Simulation summary

formula  space group  case  theory  remark  result
cubic diamond (carbon)  -  divacancy (V2) (V(C)–V(C)), charge +1, spin 1/2, about Cs symmetry, nucleus: C with 3 C at 1.49 to 1.51 Å, with the most spin, mean of 2 alike  r2SCAN on HSE06 geometries  may be spin-contaminated; in a test radical the isotropic part was over 25% off the all-electron value  isotropic ¹³C hyperfine coupling constant 183 MHz; ¹³C anisotropic hyperfine parameter b (A∥ = a + 2b) 45.0 MHz
4H-silicon carbide  P6_3mc, #186  Mg-vacancy pair (Mg(Si)–V(C)), 4H polytype, charge +1, spin 1/2, on the hexagonal site of Si and the quasi-cubic site of C, about C1 symmetry, nucleus: C with 4 Si at 1.88 to 1.89 Å, 2.91 Å from the atom with the most spin, the highest in isotropic coupling's size of 3 such  HSE06  -  isotropic ¹³C hyperfine coupling constant 13.1 MHz; ¹³C anisotropic hyperfine parameter b (A∥ = a + 2b) 6.00 MHz; net unpaired spin inside the atomic Voronoi polyhedron 0.054 electrons; local s-channel spin population (PAW-sphere projection) 0.003 electrons; PAW-sphere p spin population of the atom 0.032 electrons